First-principles data

- SrGd2O4 in Pnma: DFT-r2SCAN incompressibility 107 GPa
- Tl2PdAs2Se5 in C2/c: r2SCAN+rVV10 incompressibility 29 GPa
- LiMgAg6 in Fm-3m: DFT-r2SCAN incompressibility 82 GPa
- LiErMgWN4 in Pc: DFT-r2SCAN incompressibility 99 GPa
- indium orthotantalate in I41md, No. 109: DFT-r2SCAN incompressibility 212 GPa; vs measured: InTaO4 (wolframite, P2/c): bulk modulus = 179 GPa
- CaIr2O6Pt in Cmmm, No. 65: DFT-r2SCAN incompressibility 218 GPa
- B2 ruthenium monoaluminide: DFT-r2SCAN incompressibility 223 GPa; vs measured: bulk modulus = 208 GPa
- AgAuCu2Dy4Se6Sr4Te6 in Pm, No. 6: r2SCAN+rVV10 incompressibility 46 GPa